When B2 ScCu (Pm-3m) is calculated with PBEsol (remark: without LO-TO splitting), the highest Γ-point phonon frequency is 194 1/cm.
We ran r2SCAN on Cu2CoSiS4 (Pc, No. 7) (remark: not the ground state; doubtful) and found that its me* is 1.93 m₀.
When Cu3Au-type NbIr3 (+0.75% biaxial strain in the (001) plane) is calculated with SevenNet-l3i5 (machine-learned potential) (remark: without LO-TO splitting), the highest Γ-point phonon frequency is 176 1/cm.
When MgHg2Te3 (Imm2, No. 44) (at 6 GPa) is calculated with HSE06, the computed smallest direct gap is 1.359 eV.